According to DD-RSH-CAM, beta-vanadium pentoxide has a computed excess of the least direct gap over the band gap by DD-RSH-CAM of 0.33 eV.
At the DFT (r2SCAN) level, a (331)-oriented surface of L21 ScAu2Al shows a work function of 4.33 eV.
At the DFT (r2SCAN) level, a (105)-oriented surface of Sc2Au3 in I4/mmm shows a work function of 4.01 eV.
At the r2SCAN+rVV10 level, the (100) surface of RuB2 in Pmmn shows a surface energy of 2.97 J/m2.
According to r2SCAN+rVV10, ScOs3B4 in Cmcm has a formation energy of -0.49 eV/atom.
According to hybrid DFT (HSE06), Na7Lu8AuS16 in C2 has a volume of 22.3 Å³/atom.
According to DFT (r2SCAN), a (211)-oriented surface of ZrOs in Pm-3m has a surface energy of 2.72 J/m2.
According to r2SCAN+rVV10, LaGeBr in P-3m1 has a net magnetic moment of 0.00 μB/atom.
According to DFT (r2SCAN), Cu26Au in Fm-3m has a formation energy of 0.00 eV/atom.
At the DFT (r2SCAN) level, β-Ga2O3 in C2/m shows a net magnetic moment of 0.00 μB/atom.
According to DFT (r2SCAN), Ca15PdS16 in Im-3m has a bulk modulus of 63 GPa.
At the DFT (r2SCAN) level, a (210)-oriented surface of Sc2Au2Sn in P4/mbm shows a work function of 4.33 eV.
According to r2SCAN+rVV10, La2SbTe in P4/mmm has a density of 6.40 g/cm³, an energy above competing phases of 0 meV/atom, a cohesive energy of 5.16 eV/atom and a states at Fermi level of 0.41 per eV per atom.
According to r2SCAN+rVV10, BaIr2Ge2 in I4/mmm has a density of 10.60 g/cm³, a cohesive energy of 5.80 eV/atom and a states at Fermi level of 0.201 per eV per atom.
At the r2SCAN+rVV10 level, CaRhSn2 in Cmcm shows a density of 7.22 g/cm³, an energy above competing phases of -40 meV/atom, a cohesive energy of 4.47 eV/atom and a states at Fermi level of 0.34 per eV per atom.
According to r2SCAN+rVV10, Ba2CuO2Cl in R-3m has a shear modulus of 15 GPa and a Young's modulus of 42 GPa.